First-principles data

We ran transition-state theory on HSE06-D3(BJ)//r2SCAN+rVV10 on the reaction Ru(dmbd)(CO)3 → Ru(dmbd)(CO)2* + CO (Ru(dmbd)(CO)3 = tricarbonyl(2,3-dimethylbutadiene)ruthenium) at a full inhibitor layer of acetic acid (bound by AcOH + OH* → C2H3O2* + H2O; 3.4 per nm²), less one molecule per cell, on a-SiO2 with an OH site density of 4.1 sites/nm² (lateral cell area 1.45 nm², under 10 Pa of gas) (remark: not checked against measurements; one patch of a glass that a learned potential made; the slab has a lower form; with estimated vibrations) and found that its log10 of the net rate per site in s⁻¹, ignoring competing reactions (150 °C) is -14.5, its log10 of the net rate per site in s⁻¹, ignoring competing reactions (250 °C) is -12.1 and its log10 of the net rate per site in s⁻¹, ignoring competing reactions (350 °C) is -10.4.

We ran optB88-vdW//r2SCAN+rVV10 on an inhibitor layer of ethanethiol (bound by EtSH → C2H5S* + ½ H2) on clean copper (111) surface (simulation cell cross-section 1.48 nm²) (remark: r2SCAN+rVV10 missed its lab check on layers' densities and losses) and found that its reaction energy per added molecule (from 4 to 4.7 per nm²) is -1.18 eV, its reaction energy per added molecule (from 4.7 to 5.4 per nm²) is -0.97 eV, its reaction energy per added molecule (from 5.4 to 6.1 per nm²) is -1.28 eV and its reaction energy per added molecule (from 6.1 to 6.7 per nm²) is 0.64 eV.

When a polar o-phase (Pca21) HfO2 (011) film with 8 layers of metal ions and vacuum on both sides (polar axis along c, 5 H2O adsorbed on each surface per 37 Å² cell) is calculated with r2SCAN+rVV10 (remark: not checked against measurements), the mean bond length of OH bound to 3 cations (at the polarization's positive face) is 2.23 Å, the mean Bader charge of OH bound to 3 cations (at the polarization's positive face) is -0.68 e, the mean Bader charge of H2O bound to no cations (at the polarization's positive face) is -0.01 e, the mean bond length of H2O bound to 1 cation (at the polarization's positive face) is 2.27 Å and the mean Bader charge of H2O bound to 1 cation (at the polarization's positive face) is -0.01 e.

When an O dangling bond (backed by one Si) with added H near the interface of SiO2 on Si(001) (model 2) (at a depth of 3.8 Å in amorphous SiO2 from interface 2) is calculated with HSE06 (remark: one site in one model; a lower structure may be missing; this method missed its lab check), the binding energy (positive if bound) relative to a free H atom (charge 0 before and after) is 5.42 eV.

When polar orthorhombic (Pca21) ZrO2 with Ge on 6.25% of the cation sites and uncompensated vacancies on 3.12% of the O sites (stress-free, one quasi-random Zr30Ge2O62 cell, uniform polarization reversal with oxygen crossing the cation planes, through Pbcm) is calculated with LDA (remark: the same calculation in r2SCAN+rVV10 missed its lab check; real films switch at far lower fields), the intrinsic coercive field from the path's steepest slope (forward) is 12.9 MV/cm and the intrinsic coercive field from the path's steepest slope (backward) is 13.0 MV/cm.

When the gas-phase dissociative ionization e⁻ + SeH(NHMe) → SeH + NHMe⁺ (rearranged) + 2 e⁻ is calculated with B2GP-PLYP-D3(BJ)//ωB97X-D3(BJ) (remark: not checked against measurements), the thermochemical threshold energy at 0 K is 8.10 eV.

When Ti-for-Hf substitution in a freestanding 1T-phase HfS2 monolayer is calculated with r2SCAN+rVV10 + SOC (remark: such values missed their lab check), the transition level above valence band (-1/-2) is 2.08 eV, the transition level below conduction band (-1/-2) is -0.52 eV and the transition level relative to the vacuum level (-1/-2) is -4.56 eV.

When gaseous AlCl2(NCO)⁺ (doublet, cation of: dichloro(isocyanato)aluminium) is calculated with ωB97X-D3(BJ), the Hirshfeld charge on the Al atom is 0.72 e, the Hirshfeld charge on each Cl atom is -0.06 e, the Hirshfeld charge on the isocyanato ligand is 0.40 e, the Hirshfeld spin population on the Al atom is 0.01, the Hirshfeld spin population on each Cl atom is 0.03 and the Hirshfeld spin population on the isocyanato ligand is 0.92.

We ran r2SCAN on sodium substituting for silicon in β-SiC (charge q = 0, 2S = 3) and found that its on-site force constant of Na (softest direction) is 8.0 eV/Å², its on-site force constant of Na (intermediate direction) is 8.0 eV/Å² and its on-site force constant of Na (stiffest direction) is 8.1 eV/Å².

When the initial uptake of bis(cyclopentadienyl)dihydridomolybdenum after the inhibitor bis(dimethylamino)dimethylsilane (100 Pa; a layer with a one-molecule gap in each cell wherever it stays) on clean W(110) vs. a-Si3N4 bearing 4.3 NH2/nm² and 4.3 NH/nm² (precursor pressure of 10 Pa) is calculated with transition-state theory on r2SCAN+rVV10 (no better than guessing on published processes) (remark: this method missed its lab check on sticking probabilities; first steps on ideal surfaces, not a film's selectivity; one patch of a glass that a learned potential made; the slab has a lower form; this approach missed its lab check on selectivity; uptake on W(110) may be too high), the log10 of the uptake rate on W(110) over that on Si3N4 (150 °C) is 21.8, the log10 of the uptake rate on W(110) over that on Si3N4 (250 °C) is 18.7 and the log10 of the uptake rate on W(110) over that on Si3N4 (350 °C) is 16.6.

When free-standing TiO2 in the rutile structure (P42/mnm, (110) slab, thickness = 4 cation layers) (2 adsorbed HF per face in a 2×1 cell (38 Å²)) is calculated with one-shot HSE06 on r2SCAN+rVV10 orbitals and geometries (remark: not checked against measurements; sensitive to the arrangement of H; the k-mesh can miss a band edge), the ionisation energy (mean of both faces) is 8.06 eV.

We ran r2SCAN + SOC on V (Im-3m) (remark: not checked against measurements) and found that its Fermi surface area summed over both spins is 87.0 Å⁻², its mean Fermi velocity is 4.84 ×10⁵ m/s and its density of states at the Fermi level is 1.67 states/(eV atom).